Computed values

* Sr2CaRuO6 (space group I4/m): r2SCAN formation energy -2.40 eV/atom
* Pb4Hg2S3Se3 (space group C2/m): r2SCAN-L density of states within about 0.4 eV of the Fermi level 0.110 states/eV per atom